Computed values

The point defect Mg_i in ordered AlSb0.125As0.875 [F-43m, No. 216] (chemically ordered alloy) was studied in HSE (remark: the guest may have taken a host atom's site), where its closest magnesium–arsenic distance, charge state 0 equals 2.47 Å.